First-principles data

Task: estimate the ωB97X-D3(BJ) result for gaseous LaEt2(NH2)⁻ (doublet, anion of: amidodiethyllanthanum).
Answer: Hirshfeld atomic charge of La 0.20 e, Hirshfeld partial charge of each Et group -0.41 e, Hirshfeld charge of the amido ligand -0.37 e, Hirshfeld spin density on La 0.89, Hirshfeld spin population on each ethyl ligand 0.05 and spin population of the amido fragment from Hirshfeld analysis 0.01

Q: What does BEEF-vdW on rev-vdW-DF2 geometries give for an ordered monolayer of the carboxylic acid C11H5F17O2 (R-COOH → RCOO* + ½ H2, R = 1H,1H,2H,2H-perfluorodecyl) on adsorbate-free Nb(110) surface (grafting density 3.72 molecules/nm², 2 per simulation cell) (remark: this kind of calculation missed its lab check; such changes were mostly too negative; a carboxylate has bent over, and binds through its carbon too)?
A: The Φ_coated − Φ_uncoated is 1.21 eV.

Task: estimate the r²SCAN with a full core hole result for an O atom (neighbours Ga at 1.90 Å (which has 4 O), Ga at 1.93 Å (4 O), Ga at 1.98 Å (4 O); 3.88 Å from the defect) at an O vacancy (charge +2; the missing O was bonded to 3 Ga; nearest metals Ga at 2.0 Å, Ga at 2.1 Å, Ga at 2.5 Å, In at 3.0 Å and Ga at 3.3 Å) in amorphous In-Ga mixed oxide with a molar In-to-Ga ratio of 1:5 (spectral broadening 1 eV, measured ZnO peak used as the energy calibration standard) (remark: not checked against measurements; a learned potential made the glass).
Answer: O K-edge absorption cross section at the 1st of 3 peaks 1.55 Mb, peak absorption cross section at the oxygen K edge (2nd peak out of 3) 0.89 Mb and σ_abs at the 3rd of 3 O K-edge peaks 0.99 Mb

Q: What does r²SCAN+rVV10//rev-vdW-DF2 give for the reaction TiCp2* → Ti(cyclo[CCHCHCHCH])(Cp)* + H* on Si/Ti-terminated Ti5Si3(0001) (remark: this method puts whole depositions too far uphill; run without spin, with rev-vdW-DF2's change with spin added; the program warned about an electronic state; an adsorbate's ring lies on the surface, and has nearly left its metal)?
A: The reaction energy E_rxn, non-interacting separate adsorbates is -1.19 eV.

Q: What does rev-vdW-DF2 give for Nb(CH3)3Cl2* on NbSi2(10-12) (Si-terminated) with 5.2 I per nm² pre-adsorbed (A = 1.53 nm²) (remark: this method missed its lab check on clean surfaces)?
A: The binding energy to the surface (negative if bound) is -0.65 eV.

Q: What does PBEsol on HSE06 geometries give for a Mn dopant on a Ti site (Mn_Ti) in tetragonal STO (I4/mcm) (spin-2 center in the -1 charge state, symmetry close to C1) (remark: some of the distortion may be the host's own)?
A: The net unpaired spin on all manganese atoms combined is 3.44 electrons, the net unpaired spin on all oxygen atoms combined is 0.35 electrons, the net unpaired spin on all strontium atoms combined is 0.01 electrons and the net unpaired spin on all titanium atoms combined is 0.20 electrons.

Q: What does r²SCAN+rVV10 give for an F atom (in F4W; bonded to W; one of 2 alike) of the adsorbed product of the step WF5* → WF4* + F* (earlier: WF6 dissociates at its bond to F) on clean α-Al2O3(0001) (surface coverage 0.73 nm⁻²) (remark: the product may have lower forms)?
A: The F–W bond length is 1.85 angstrom and the height along the surface normal, measured from the adsorbate-free slab's topmost heavy atom is 1.9 angstrom.

Q: What does r²SCAN+rVV10 on rev-vdW-DF2 geometries give for an ordered monolayer of the carboxylic acid C13H23F3O2 (R-COOH → RCOO* + ½ H2, R = 12,12,12-trifluorododecyl) on adsorbate-free Ir(111) surface (remark: this kind of calculation missed its lab check)?
A: The surface coverage that minimizes the energy per molecule (out of 3.14, 3.93 and 4.49) is 4.49 molecules/nm².

Task: estimate the transition-state theory with Eckart tunneling on PBE0-D3(BJ)//ωB97X-D3(BJ) result for the formation of GeH2BrSiBr3 from SiBr4 and GeH2 via gas-phase insertion (remark: the same calculation in ωB97M-V missed its lab check on rates; overstated, as the saddle lies below the reactants; may be far slower at low pressure).
Answer: decadic logarithm of the reaction rate constant in cm³ per molecule per second at 100 °C in the high-pressure limit -11.5, decadic logarithm of the reaction rate constant in cm³ per molecule per second at 200 °C in the high-pressure limit -12.0, decadic logarithm of the reaction rate constant in cm³ per molecule per second at 300 °C in the high-pressure limit -12.2 and decadic logarithm of the reaction rate constant in cm³ per molecule per second at 400 °C in the high-pressure limit -12.4

Q: What does HSE06 give for an N vacancy near the interface of SiO2 on GaN(1-100) (3.3 Å into the GaN from interface 1, at a site bonded to 4 Ga) (remark: one site in one model)?
A: The total spin moment in charge state +3 is 0.00 μB and the shortest Ga-Ga distance across the vacancy in charge state +3 is 3.79 angstrom.

Task: estimate the B2GP-PLYP-D3(BJ)//ωB97X-D3(BJ) result for the gas-phase dissociative ionization e⁻ + MoO2Cl2(thf) → MoO2Cl2⁺ + THF + 2 e⁻ (thf: tetrahydrofuran) (remark: not checked against measurements).
Answer: reaction threshold energy from thermochemistry at 0 K 12.61 eV

Task: estimate the PBEsol ΔSCF on r²SCAN geometries result for Sr on Zr's site next to interstitial F in monoclinic ZrO2 (P21/c) (charge -3, atom: O with 3 Zr at 1.99 to 2.82 Å, 1 O at 2.41 Å, 1 Sr at 2.43 Å and 1 F at 2.44 Å, 2.4 Å from the defect) (remark: such values missed their lab check).
Answer: O 1s BE shift referenced to the same crystallographic site in the pristine host -1.20 eV and O 1s core-level binding energy shift relative to the average over O sites in the perfect crystal -1.43 eV

Q: What does r²SCAN+rVV10 give for the etch step (*O)2SiF2 + Cl2(g) → (*O)SiClF2 + *OCl (Cl2 breaking the Si-O back bond; once the site has reacted with 1 HF) on amorphous-phase SiO2, θ(F) = 4.1 nm⁻² (starting geometry around one Si atom: Si-F bonds of 1.56 and 1.57 Å, Si-O bonds of 1.60 and 1.60 Å, in a cell of 1.45 nm²) (remark: this method missed its lab check on barriers; a lower path may exist; one patch of a glass that a learned potential made; one site of one small amorphous model; the surface is metastable, as it has a lower form)?
A: The energy barrier from the adsorbed state is 3.15 eV, the energy of the TS referenced to the separated reactants is 2.84 eV, the energy barrier for the back reaction is 1.62 eV and the effective activation energy Ea,eff (largest uphill climb from any state to a later one) is 3.15 eV.

Q: What does ωB97M-V/SMD//B3LYP-D4 give for the first intermediate in the aqueous cleavage of the Si-O bond of Si(OH)3-OB(OH)2 (a cluster model of borosilicate glass) by HF with H3PO4 (3 further explicit waters, etchant at 1 mol/L, its parts already together, associative path; at this point: adduct)?
A: The WBI of the Si–O bond to the leaving group is 0.67, the partial charge on the central Si from IAO population analysis is 1.94 e, the partial charge on the leaving oxygen from intrinsic atomic orbital analysis is -0.88 e and the Wiberg index of the Si–F bond just formed is 0.51.

Task: estimate the DD-RSH-CAM result for a Mg dopant on a Ga site (Mg_Ga) in alpha-gallium nitride.
Answer: nearest-neighbor Mg-N distance (charge state +1) 1.98 angstrom and displacement of Mg from the lattice site in charge state +1 0.10 angstrom

Task: estimate the PBEsol ΔSCF on r²SCAN geometries result for the W-O pair (W_Mo–O_S) in molybdenite (molybdenum disulphide) (P63/mmc) (2H polytype, at the measured lattice, charge 0, atom: O with 1 W at 2.05 Å and 2 Mo at 2.08 Å, part of the defect) (remark: such values missed their lab check).
Answer: ΔEB(O 1s) relative to O_S (q = 0) 0.11 eV

Task: estimate the LC-ωPBE-D3(BJ)/SMD//B3LYP-D4 result for the reaction in water of the HF2⁻ anion with the silicon nitride model compound Si(OH)3-NH2 to break the Si–N bond (without additional explicit water molecules, etchant 1 mol L⁻¹, associative route) (remark: this method missed its lab check; with so few waters the separated reactants lie too high, so the etchant seems too reactive).
Answer: Gibbs free energy of the reactant complex relative to the separated reactants at 25 °C 2.7 kJ/mol, free energy of the Si–F bond-forming transition state TS1 relative to the isolated reactants at 25 °C 44.6 kJ/mol, Gibbs free energy of the first intermediate (adduct) relative to the separated reactants at 25 °C 19.5 kJ/mol, ΔG(separated reactants → TS2) at 25 °C (H transfer) 58.3 kJ/mol, Gibbs free energy change from the separated reactants to the second intermediate, an adduct, at 25 °C -12.2 kJ/mol and Gibbs free energy of TS3 (Si-N bond cleavage) relative to the separated reactants at 25 °C 3.1 kJ/mol

Q: What does RPBE on r²SCAN geometries give for Sb_Ta in a-TaB2 (averaged over sites) (remark: not checked against measurements; a learned potential made the glass; some hops end in hardly any well; sites were chosen for an easy hop of the host's atom)?
A: The activation barrier for a jump into an adjacent vacant Ta site is 0.82 eV.

Task: estimate the r2SCAN result for an O atom (bonded to 3 Ga and 1 Zn; 2.58 Å from the defect) at an O vacancy holding one H (charge +1; as H on metal; the missing O was bonded to 3 Ga; nearest metals Ga at 1.7 Å, Ga at 2.1 Å, Ga at 3.0 Å, Ga at 3.0 Å and Zn at 3.1 Å) in amorphous Ga-Zn mixed oxide with a molar Ga-to-Zn ratio of 2:1 (remark: not checked against measurements; a learned potential made the glass; without the cell's charged background, about 0.2 eV higher per unit of positive charge; with the core hole its sign may differ).
Answer: initial-state ΔBE(O 1s) vs. the O mean in the defect-free film 0.24 eV and initial-state ΔBE(O 1s) vs. the same atom without the defect 0.12 eV

Q: What does r²SCAN+rVV10 give for substitutional Y_Hf defect at the (010) 180° domain wall of Pca2_1 Hf0.5Zr0.5O2 (tetragonal pattern preserved, polar layers aligned, layered cation order alternating along c, ε = -1% biaxial ⊥ polar axis, q = -1, site (0, 0, 0) in the non-polar parent cell, 53 Å² of wall per defect) (remark: not checked against measurements; the wall slides freely from some places; the wall is held partway through a step, so it depends on the defects' spacing; uncorrected for its images' field, which can attract the wall)?
A: The defect-to-DW binding energy (positive means attraction) is 0.240 eV.

Q: What does rev-vdW-DF2 give for SiH4* on CoSi2(111) (Si-terminated) with 5.4 Co per nm² pre-adsorbed (A = 1.12 nm²) (remark: an adsorbed state may be short-lived; it may split as it lands)?
A: The shortest Si–Co bond length between adsorbate and surface is 2.34 angstrom, the nearest-neighbor distance from adsorbate Si to surface Si is 2.89 angstrom, the shortest H–Co bond length between adsorbate and surface is 1.54 angstrom and the longest silicon-hydrogen bond length in the adsorbate is 1.85 angstrom.

Task: estimate the LAK on r²SCAN geometries result for an O atom (bonded to 2 Ga and 1 Zn; 2.97 Å from the defect) at an O vacancy (charge 0; the missing O was bonded to 1 Ga and 3 Zn; nearest metals Ga at 1.6 Å, Zn at 1.6 Å, Zn at 2.1 Å, Zn at 2.4 Å and Ga at 3.4 Å) in a-InGaZnO (In:Ga:Zn = 1:3:6) (remark: such values missed their lab check; a learned potential made the glass).
Answer: nuclear quadrupole coupling constant C_Q of ¹⁷O 4.62 MHz

Task: estimate the optB86b-vdW on r²SCAN geometries result for Os solute in ruthenium aluminide (Pm-3m) (element-rich limits at μi = μi(pure element) or where a vacancy formation energy reaches zero, other compounds neglected) (remark: the same calculation in r2SCAN missed its lab check; this route is in doubt).
Answer: equilibrium activation energy for diffusion by the Al vacancy mechanism, relative to its most stable site (Ru-rich limit) 6.29 eV and equilibrium Ea for Al-vacancy-assisted diffusion from the ground-state site, Al-rich 10.07 eV

Task: estimate the RPBE on r²SCAN geometries result for one impact of a neutral 15 eV He atom on adsorbate-free W(100) (impacting along the normal, in-plane distances 1.86 Å and 1.91 Å from two uppermost W atoms, at 0 K, when the force on the projectile peaks) (remark: not checked against measurements; one trajectory, not a mean).
Answer: P.E. w.r.t. the resting slab and a non-interacting projectile 13.91 eV